Computed values

With HSE06 hybrid DFT, we obtain for a neutral F vacancy (site 1 of 3) in a sheet of In3SeF7 (simulation box of 33 atoms) a calculated widest DOS gap near the Fermi level E_F of 3.748 eV and a maximum local spin moment of 0.110 Bohr magnetons.